Computed values

Q: What does PBEsol give for Rb$_{2}$LiTeH [P4/mmm]?
A: The direction-averaged hole mass m$_{h}$ (harmonic mean) is 0.548 m_e, the isotropic shear modulus μ (Hill approximation) is 8.37 GPa, the aggregate Young's modulus Y (VRH) is 21.81 GPa, the second-order elastic constant C$_{11}$ is 41.44 GPa and the second-order elastic constant C$_{12}$ is -1.85 GPa.

Q: What does SG4 give for InGaAs$_{2}$O$_{8}$ [P-1]?
A: The direction-averaged hole mass m$_{h}$ (harmonic mean) is 1.515 m_e.

Q: What does r²SCAN give for Hf3S4Se2 [Cm]?
A: The direction-averaged hole mass m$_{h}$ (harmonic mean) is 0.342 m_e.

Task: estimate the optB88-vdW result for Zn$_{2}$SeTe [P3m1].
Answer: direction-averaged hole mass m$_{h}$ (harmonic mean) 0.218 m_e

Task: estimate the BEEF-vdW result for Rb$_{2}$TlKH$_{4}$ [Cmmm].
Answer: direction-averaged hole mass m$_{h}$ (harmonic mean) 1.150 m_e, isotropic shear modulus μ (Hill approximation) 9.65 GPa, aggregate Young's modulus Y (VRH) 23.08 GPa, ν (Hill average) 0.195 and polycrystalline longitudinal sound velocity 2.744 km/s

Q: What does PBEsol give for AlGa$_{3}$P$_{2}$AsSb [Pmm2] (remark: doubtful)?
A: The direction-averaged hole mass m$_{h}$ (harmonic mean) is 0.298 m_e.

Task: estimate the r2SCAN+rVV10 result for LaTlSSe [P-6m2].
Answer: direction-averaged hole mass m$_{h}$ (harmonic mean) 0.408 m_e

Task: estimate the r²SCAN result for AgScS$_{2}$ [P3m1].
Answer: direction-averaged hole mass m$_{h}$ (harmonic mean) 0.481 m_e, isotropic shear modulus μ (Hill approximation) 20.41 GPa, aggregate Young's modulus Y (VRH) 56.11 GPa, second-order elastic constant C$_{11}$ 114.4 GPa and second-order elastic constant C$_{12}$ 47.96 GPa

Q: What does mBEEF give for K2NaSb [F-43m]?
A: The direction-averaged hole mass m$_{h}$ (harmonic mean) is 0.487 m_e.

Q: What does PBEsol give for PbCd3Se2Te2 [Amm2]?
A: The direction-averaged hole mass m$_{h}$ (harmonic mean) is 0.592 m_e, the isotropic shear modulus μ (Hill approximation) is 12.92 GPa, the aggregate Young's modulus Y (VRH) is 34.93 GPa, the ν (Hill average) is 0.351 and the polycrystalline longitudinal sound velocity is 2.991 km/s.

Task: estimate the PBEsol+D3(BJ) result for LiAg$_{2}$Ga$_{3}$O$_{6}$ [C2/m].
Answer: direction-averaged hole mass m$_{h}$ (harmonic mean) 1.370 m_e

Q: What does TASK give for Zn4Se3Te [Cm]?
A: The direction-averaged hole mass m$_{h}$ (harmonic mean) is 0.385 m_e.

Q: What does r²SCAN give for AuCu$_{2}$VSe$_{4}$ [P-42m]?
A: The direction-averaged hole mass m$_{h}$ (harmonic mean) is 0.512 m_e.

Task: estimate the r²SCAN result for InB3N4 [P-43m] (remark: doubtful).
Answer: direction-averaged hole mass m$_{h}$ (harmonic mean) 0.908 m_e

Q: What does N12 give for Zn$_{5}$S$_{2}$Te$_{3}$ [Imm2]?
A: The direction-averaged hole mass m$_{h}$ (harmonic mean) is 0.373 m_e.

Q: What does LDA give for RbSiH3 [P21/m]?
A: The direction-averaged hole mass m$_{h}$ (harmonic mean) is 1.875 m_e, the isotropic shear modulus μ (Hill approximation) is 8.91 GPa, the aggregate Young's modulus Y (VRH) is 22.68 GPa, the ν (Hill average) is 0.273, the polycrystalline longitudinal sound velocity is 3.418 km/s and the speed of sound (shear waves, polycrystal) is 1.911 km/s.